First-principles data

When AlBN2 (P-62m) is calculated with rev-vdW-DF2, the lattice parameter a is 4.895 Å, the cell parameter along the c axis is 6.431 Å, the D_calc is 2.457 g/cm³ and the ⟨d_NN⟩ is 1.557 Å.